Calculated properties

Calculations on 2H-WTe2 [P6_3/mmc] with LDA yield an electron effective mass m* of 0.44 m0. With PBEsol, we obtain for a neutral N vacancy (site 1 of 3) in Hf2Ti6CN7 [I4/mmm] (32-atom cell) a DOS within ~0.4 eV of E_F of 0.382 states/eV per atom. Calculations on the (11-20) surface of MnTiSb2 [P-3m1] (8.0 Å film) with LDA yield a calculated E_g of 0.0 eV. With PBE, we obtain for monoclinic Pt2Ni2Cd3Sn3 [Pm] a volume of 20 Å^3/atom. Calculations on a nanosheet of monoclinic NiPS3 [C2/m] (1L nanosheet) with PBE+D3(BJ) (remark: not the ground state) yield a DOS within ~0.2 eV of E_F of 0.248 states/eV per atom, a spin polarisation in the vicinity of the Fermi level of -5.77 % and a largest local magnetic moment (spin contribution) of 1.209 μ_B. Calculations on hexagonal In2SeS [P6_3mc] with LDA yield an electron effective mass m* of 0.08 m0. With r2SCAN+SOC, we obtain for the (11-20) face of WC-type TaN (t_film = 13.3 Å) an E_vac − E_F of 4.6 eV. Measurements on TaN (phase not stated) find a work function of 4.3 eV (film, approximate, gate metal). Calculations on SnSi3Ge4 [I-42m] with r2SCAN yield a lattice parameter a of 5.685 Å and a unit-cell parameter c of 11.35 Å. Calculations on Cu3Zn [P-6m2] with PBE yield a DOS within ~0.4 eV of E_F of 0.296 states/eV per atom. With r2SCAN, we obtain for Ba3TaTi2O9 [P4/mmm] a DOS within ~0.4 eV of E_F of 0.196 states/eV per atom. With AM05, we obtain for cubic Zr4CN3 [Pm-3m] a ΔE_f of -1.8 eV/atom. With r2SCAN+D3(BJ), we obtain for a nanosheet of monoclinic VSnS4 [C2/m] (1L nanosheet) an E_vac − E_F of 6.4 eV. With PBEsol, we obtain for BeGeAs2 [R3m] a DOS within ~0.2 eV of E_F of 0.060 states/eV per atom. Calculations on the (100) face of orthorhombic Nb2CN [Imm2] (t_film = 6.0 Å) with PBE yield a surface formation energy of 2.6 J m⁻². Calculations on triclinic TaNb3O10 [P1] with PBEsol yield an electron effective mass m* of 1.34 m0. Calculations on Bi_Ge in orthorhombic GeSnO4 [Cmmm] (site fraction 1/4) with PET-OMat-S (machine-learned potential) yield a substitution energy E_sub of 2.6 eV. With HSE06@PBE, we obtain for a (11-20) slab of YAlO3 (thickness ≈ 11 Å, indices referred to the ordered cell) a calculated E_g (direct) of 5.666 eV. With PBE, we obtain for bunsenite (NiO) (remark: not the ground state) an average v_F of 2.884 10⁵ m/s and a largest local magnetic moment (spin contribution) of 1.448 μ_B. Experimentally, NiO (Fm-3m) has an ordered moment of 1.81 μB (single crystal, for Ni, form factor extrapolated to Q = 0, neutron diffraction). With MACE-MPA-0 (machine-learned potential), we obtain for MgZnO2 [P4/mmm] a ΔE_f of -2.1 eV/atom. With PBE0@PBE, we obtain for the (110) surface of zinc-blende GaP [F-43m] (9.7 Å film) a calculated E_g of 2.3 eV. Experimentally, bulk GaP (cubic, F-43m) has a band gap of 2.26 eV (300 K). With PBE, we obtain for a (001) slab of Ta (~13 Å thick) a DOS within ~0.2 eV of E_F of 0.958 states/eV per atom. With PBE+D3(BJ), we obtain for a nanosheet of monoclinic VSnS3Se [P2_1/m] (1L nanosheet) a ⟨d_NN⟩ of 2.425 Å, a z_max − z_min of the atomic positions of 3.071 Å, a lattice parameter a of 3.416 Å and a b-axis lattice constant of 6.389 Å. Calculations on the (11-20) face of hexagonal TaNbC2 [P-6m2] (t_film = 9.0 Å) with PBE (remark: doubtful: it includes the strain energy of another functional's geometry) yield a surface formation energy of 2.6 J m⁻². Calculations on the (100) face of tetragonal Mg2SnSiN4 [I-4] (t_film = 7.1 Å) with PET-MAD-S 1.6 (machine-learned potential) yield a surface formation energy of 3.1 J m⁻².